DFT results

compound; symmetry; theory; atomic volume [Å³/atom]
Rb₂AgCoCl₆; #164; DFT (r2SCAN); 27.3
FeCo₄Ni₃; #6; PET-OMat-S (machine-learned potential); 10.9
CoIrCu₄In₆; #12; hybrid DFT (HSE06); 16.4
ScInSe₂; #160; hybrid DFT (HSE06); 25.7